According to HISS, H_i in a-In-Ti-O (In:Ti = 5:1) (155-atom model no. 6, EF = E_CBM, chemical potential from ½H2) (remark: a learned potential made the glass; the activation energy is too high, to judge by measurements on In-Ga-Zn oxides) has an E_form,min + E_mig (long-range), charge +1 of 0.56 eV.

At the HSE06 level, H_i in a-In-Zn-O (In:Zn = 1:3) (153-atom model no. 3, EF = E_CBM, chemical potential from ½H2) (remark: a learned potential made the glass; the activation energy is too high, to judge by measurements) shows an E_form,min + E_mig (long-range), charge +1 of -0.17 eV.

At the r2SCAN level, H_i in a-In-Hf-O (In:Hf = 5:1) (155-atom model no. 3, EF = E_CBM, chemical potential from ½H2) (remark: a learned potential made the glass; the activation energy is too high, to judge by measurements on In-Ga-Zn oxides) shows an E_form,min + E_mig (long-range), charge +1 of 0.21 eV.

According to DD-PBE0, interstitial H in amorphous In2O3 (in cells of 150 atoms) (150-atom model no. 5, EF = E_CBM, chemical potential from ½H2) (remark: a learned potential made the glass; the activation energy is too high, to judge by measurements on In-Ga-Zn oxides) has an E_form,min + E_mig (long-range), charge +1 of -0.03 eV.